DFT results

Compound  Case  Method  Remark  Result
HCHO/Ti5Si3(0001) with mixed Si/Ti termination  -  rev-vdW-DF2  the program warned about an electronic state  zero-point energy change on adsorption (ΔZPE) 0.08 eV; net adsorbate charge (Bader partitioning of the electron density) -1.08 e; adsorption-induced work function shift Δφ for a surface area of 1.44 nm² per adsorbate -0.11 eV; wavenumber of the stiffest harmonic adsorbate mode 3059 cm-1
Sr-doped polar orthorhombic (Pca2_1) HfO2 with Sr on 3.12% of cation sites, compensating vacancies on 1.56% and uncompensated vacancies on 3.12% of the O sites  stress-free, one quasi-random Hf31SrO61 cell, single domain, axis 1 the long one and 3 along the polarization as counted from fluorite  DFT (r2SCAN)  not checked against measurements  second-order elastic constant C44 89 GPa; second-order elastic constant C55 81 GPa; second-order elastic constant C66 118 GPa
gallium zinc oxide (amorphous, 5 Ga per 1 Zn)  Zn atom (neighbours O at 1.90, 1.96, 1.98 and 2.06 Å; nearest metal Zn at 3.00 Å; 2.45 Å from the defect) at an O vacancy with two H 3.8 and 4.0 Å away (charge +1; as unbonded H and H on metal; the missing O was bonded to 3 Ga; the metals nearest to the vacant site are Ga at 1.7 Å, Ga at 2.1 Å, Ga at 2.5 Å, Ga at 3.0 Å and Ga at 3.4 Å)  DFT (r2SCAN)  a learned potential made the glass; this form is never the stable one in HSE06  atomic s spin population ρs in the PAW sphere -0.004 electrons; p-projected spin density integrated over the atomic PAW sphere -0.003 electrons; nd↑ − nd↓ in the atom's PAW sphere 0.005 electrons
In-Ga-Zn oxide (amorphous, 2:1:2 metal atomic ratio)  O atom (of a hydroxyl; neighbours Ga at 1.82 Å (which has 4 O), Zn at 1.99 Å (4 O); H at 1.000 Å; 1.0 Å from the defect) at interstitial H (charge -1; as a hydroxyl; nearest metals Ga at 2.3 Å, Zn at 2.4 Å, In at 2.9 Å, Zn at 3.1 Å and In at 3.3 Å)  DFT (r2SCAN)  such values missed their lab check; a learned potential made the glass; the structure isn't a minimum in HSE06; metals trap two of the electrons, and in HSE06 such forms are almost never as stable as charge +1; includes a lasting rearrangement of the glass  C_Q(¹⁷O) 6.57 MHz; η (EFG) 0.44